Computed values

PBEsol on HSE06 geometries gives a Ge dangling bond (backed by three Ge) (charge -1; 0.5 Å into the Ge from the interface; nearest its centre are Ge at 0.0 Å, Ge at 2.5 Å and Ge at 2.5 Å) in a stack of GeO₂/Ge(001) system with nitrogen incorporation (remark: atoms' shifts narrowly missed their lab check; one small model of the interface) an initial-state Ge 2p binding-energy shift caused by the defect (one atom 4.1 Å from the defect's centre, the higher in value of 2 sorts there) of -0.25 eV and an initial-state Ge 2p binding-energy shift caused by the defect (one atom 4.2 Å from the defect's centre) of -0.29 eV.

r2SCAN ΔSCF on r2SCAN+rVV10 geometries gives an O atom (in C2H6O2Sb; bonded to C and Sb; accepting an H bond from O) of the adsorbed product of the step O-Sb(OEt)2* + H2O → O-Sb(OH)(OEt)* + EtOH (earlier: Sb(OEt)3 binds at O-H and loses OEt as EtOH) on α-cristobalite SiO₂(101) with 4.9 Q³ silanols/nm² (coverage 0.61 per nm²) (remark: not checked against measurements; the product may have lower forms) an initial-state part of the O 1s shift (relative to O bonded to C and Sb in gaseous Sb(OEt)3) of 1.29 eV.

G0W0@ωB97X-D3(BJ)//ωB97X-D3(BJ) predicts that gaseous CoFCl(tmeda) (name: chlorofluoro(tetramethylethylenediamine)cobalt) (remark: not checked against measurements) has a binding energy of occupied level 43 (counted from the highest, with levels of like energy grouped) of 23.6 eV, a binding energy of occupied level 44 (counted from the highest, with levels of like energy grouped) of 23.6 eV, a binding energy of occupied level 45 (counted from the highest, with levels of like energy grouped) of 25.1 eV, a binding energy of occupied level 46 (counted from the highest, with levels of like energy grouped) of 29.6 eV, a binding energy of occupied level 47 (counted from the highest, with levels of like energy grouped) of 29.9 eV and a binding energy of occupied level 48 (counted from the highest, with levels of like energy grouped) of 32.9 eV.

RPBE on r2SCAN geometries predicts that vacancy-mediated Hf diffusion in Ti₃SiC₂ [P6₃/mmc] (on Si's site, paired with a vacancy of Si) (remark: the same calculation in r2SCAN missed its lab check; diffusion in real samples may be far faster) has an activation energy of diffusion with equilibrium vacancies (against bulk Si) of 3.01 eV.

PBEsol ΔSCF on r2SCAN+rVV10 geometries predicts that a C atom (bonded to 2 C and N) of intact adsorbed aniline on clean β-Ga₂O₃(010) surface (coverage 0.73 per nm²) (remark: not checked against measurements; the surface is metastable, as it has a lower form) has a core-level C 1s binding-energy shift (relative to C bonded to N and 2 C in gaseous aniline) of 0.75 eV.

HSE06 on r2SCAN geometries predicts that InAlP2 (P-4m2) with Cd on 12.5% of the Al sites (1.4×10²¹ cm⁻³) (ordered alloy, periodic array of neutral dopants, at the undoped r2SCAN lattice, no spin-orbit coupling) (remark: this method missed its lab check) has an optical effective mass (undoped host with as many holes in rigid bands) of 0.667 m_e and a unscreened plasma energy (undoped host with as many holes in rigid bands) of 1.68 eV.

r2SCAN gives a Lu-on-Hf substitution in monoclinic HfO₂ [P2₁/c] (charge -1, atom: O with 2 Hf at 2.00 to 2.08 Å and 1 Lu at 2.14 Å, 2.1 Å from the defect) a Bader charge of O (ground state) of -1.31 e and a change in the Bader charge of O (from the perfect crystal) of -0.01 e.

rev-vdW-DF2 gives CH₂CH₂OH adsorbed on CO-precovered Ru(0001) with 9.8 CO per nm² (1.02 nm² cell) a O-H bond length within the adsorbate of 0.98 Å.

r2SCAN on HSE06 geometries predicts that a vanadium-on-Ge substitution in rutile GeO₂ (charge 0, spin 1/2, about D2h symmetry, nucleus: Ge with 6 O at 1.87 to 1.91 Å, 3.44 Å from the atom with the most spin, mean of 4 alike) (remark: the isotropic part lacks core polarization) has an isotropic ⁷³Ge hyperfine coupling a of -0.91 MHz and an axial ⁷³Ge hyperfine coupling b (A∥ = a + 2b) of -0.06 MHz.

harmonic transition-state theory on rev-vdW-DF2 predicts that BH₃* → BH₂* + H* on Mo(110) already carrying 2.7 × 10¹⁴ N(CH₃)₂/cm² (1.12 nm² cell) (remark: this method missed its lab check on clean surfaces' barriers; any barrier to entering the layer is left out) has a log10 of the reaction probability per collision from the gas (300 °C, if the layer doesn't block it) of 0.0.

LAK on r2SCAN geometries predicts that an O atom (bonded to 2 In and 2 Zn; 3.11 Å from the defect) at an O vacancy holding one H (charge -1; as H on metal; the missing O was bonded to 2 In and 2 Zn; nearest metals Zn at 1.9 Å, In at 2.1 Å, Zn at 2.7 Å, In at 3.0 Å and Ga at 3.2 Å) in amorphous multicomponent oxide with In, Ga and Zn cations in a mole ratio of 1:1:2 (remark: such values missed their lab check; a learned potential made the glass; metals trap two of the electrons, and in HSE06 such forms are almost never as stable as charge +1) has a quadrupole coupling C_Q of ¹⁷O of 1.49 MHz.

ωB97M-V//ωB97X-D3(BJ) gives the gas-phase dissociation MoCl4(thf)2⁻ → MoCl4(thf)⁻ + THF (thf: tetrahydrofuran) (remark: not checked against measurements) a dissociation energy at 0 K of 1.02 eV.

transition-state theory on RPBE with r2SCAN+rVV10's prefactor predicts that an isolated Ni adatom at a close-packed step edge of Au(100) (remark: the same calculation in r2SCAN+rVV10 missed its lab check on barriers) has a rate per path of hopping on the terrace (25 °C) of 0.0029 s⁻¹, a rate per path of hopping on the terrace (100 °C) of 3.3 s⁻¹, a rate per path of hopping on the terrace (250 °C) of 9900 s⁻¹ and a rate per path of hopping on the terrace (400 °C) of 850000 s⁻¹.

r2SCAN gives interstitially incorporated Hf in amorphous Ru₃₇Ta₃₇N₂₆ (relaxed from the largest voids, mean over sites) (remark: a learned potential made the glass) a Bader charge of Hf (at the easiest hop's saddle) of 1.78 e, a Bader volume of Hf (at the easiest hop's saddle) of 12.5 Å³, a magnetic moment of Hf (at the easiest hop's saddle) of 0 μB and a distance from Hf to its nearest atom (at the easiest hop's saddle) of 2.09 Å.

RPBE gives Mo5Si3 [I4/mcm] (W5Si3-type structure, in shear on (010) along [001], other stresses relaxed) a true shear stress (at 21% shear strain) of 15.2 GPa, a true shear stress (at 24.5% shear strain) of 15.5 GPa, a true shear stress (at 28% shear strain) of 15.3 GPa and a true shear stress (at 31.5% shear strain) of 13.2 GPa.

ωB97M-V/SMD//B3LYP-D4 with 12 explicit outer waters predicts that the aqueous [Ce(C₁₀H₁₂N₂O₈)(H₂O)₂]⁻ ion (dodecahedral, doublet, ligand bound by 2 amine N and 4 carboxyl O; ligand, in any protonation state: ethylenediaminetetraacetate) has a total intrinsic atomic orbital charge on the outer waters of -0.46 e.